DFT results

| formula | case | theory | remark | ¹¹⁵In nuclear quadrupole coupling constant (C_Q) [MHz] |
|---|---|---|---|---|
| amorphous InGaZnO_x (In/Ga/Zn molar ratio 4/1/1) | In atom (bonded to 6 O at 2.06 to 2.26 Å), defect-free, quenched sample 5 | LAK on r2SCAN geometries | such values missed their lab check, which had only other elements; a learned potential made the glass | 210 |